K₃WS₄ (Pnma) by r²SCAN → density 3.08 g/cm^3, energy relative to competing phases -11 meV/atom, crystal binding energy relative to isolated atoms 3.96 eV/atom
Ba₆RuTe₂ (Fm3̄m) by r²SCAN+rVV10 → density 5.62 g/cm^3, crystal binding energy relative to isolated atoms 3.47 eV/atom, density of states at the Fermi energy 0.791 per eV per atom
Sr₃(BO₃)As (P6₃/mmc) by r²SCAN → density 4.20 g/cm^3, energy relative to competing phases -52 meV/atom, crystal binding energy relative to isolated atoms 5.46 eV/atom
Sr₂Hf₃Zn₇ (P3̄m1) by r²SCAN+rVV10 → density 7.26 g/cm^3, energy relative to competing phases 12 meV/atom, crystal binding energy relative to isolated atoms 3.23 eV/atom, density of states at the Fermi energy 0.46 per eV per atom
Tl₂HfO₃ (Pnma) by r²SCAN+rVV10 → density 8.47 g/cm^3, energy relative to competing phases 88 meV/atom, crystal binding energy relative to isolated atoms 5.51 eV/atom
molybdenum oxide tetrafluoride (P2₁/c) by r²SCAN+rVV10 → density 3.71 g/cm^3, energy relative to competing phases -36 meV/atom, crystal binding energy relative to isolated atoms 4.70 eV/atom
WMoO6 (P21/m) by r²SCAN+rVV10 → density 5.79 g/cm^3, energy relative to competing phases 84 meV/atom, crystal binding energy relative to isolated atoms 6.06 eV/atom, density of states at the Fermi energy 0.11 per eV per atom
BiSc2SbO8 (Imm2) by r²SCAN+rVV10 → density 6.17 g/cm^3, energy relative to competing phases 45 meV/atom, crystal binding energy relative to isolated atoms 5.44 eV/atom
CuCo11O11F (C2/m) by r²SCAN+U → density 6.38 g/cm^3, energy relative to competing phases 77 meV/atom
ZrW4Al (P4/nmm) by r²SCAN → density 13.92 g/cm^3, energy relative to competing phases 153 meV/atom, crystal binding energy relative to isolated atoms 6.89 eV/atom, density of states at the Fermi energy 0.60 per eV per atom
Bi₃Mg₂Br₄ (P3) by r²SCAN+rVV10 → density 5.80 g/cm^3, crystal binding energy relative to isolated atoms 3.01 eV/atom
CoOs₂Au₂Al₄ (Cmcm) by r²SCAN → density 12.45 g/cm^3, energy relative to competing phases 12 meV/atom, crystal binding energy relative to isolated atoms 5.10 eV/atom, density of states at the Fermi energy 0.26 per eV per atom